Simulation summary

| Crystal | Functional | Remark | Shortest Ti-Ti distance [Å] |
|---|---|---|---|
| the (11-23)[1-100] symmetric tilt grain boundary in hcp Ti | DFT (r2SCAN) | may depend on the cell's size | 2.64 |